{"formula": "hydroxylated monoclinic HfO2(-111) surface (2.3 terminal OH/nm², 2.3 bridging OH/nm²)", "case": "C atom (in C4H13HfN2O; bonded to 3 H and N; one of 4 alike) of the adsorbed product of the step O-Hf(NMe2)3* + H2O → O-Hf(NMe2)2(OH)* + HNMe2 (earlier: Hf(NMe2)4 binds at O-H and loses NMe2 as HNMe2), surface concentration Γ = 0.76 nm⁻²", "xc": "HSE06 ΔSCF on r2SCAN+rVV10 geometries", "remark": "not checked against measurements; the product may have lower forms", "C 1s core-level shift (CLS) vs. C bonded to 3 H and N in gas-phase TDMAH, averaged over 8 such atoms [eV]": -0.61}
{"formula": "α-cristobalite SiO2(101) with 2.4 OSiMe3 and 2.4 OH per nm²", "case": "C atom (in C5H2F6O2; bonded to 3 F and C; one of 2 alike) of reacted hexafluoroacetylacetone (enol) (turned into C6H5F6O2 (with CH3 from the slab, on Si)), coverage 0.61 per nm²", "xc": "r2SCAN ΔSCF on r2SCAN+rVV10 geometries", "remark": "not checked against measurements; one of several forms of this termination; other products may be lower", "ΔBE(C 1s) relative to the C bonded to 3 F and C in gaseous hfacH, average of 2 such atoms [eV]": -1.69, "initial-state part of the C 1s shift (relative to C bonded to 3 F and C in gaseous Hhfac, a mean over 2 such atoms) [eV]": -1.17, "final-state (screening) part of the C 1s shift (relative to C bonded to 3 F and C in gaseous Hhfac, a mean over 2 such atoms) [eV]": -0.52}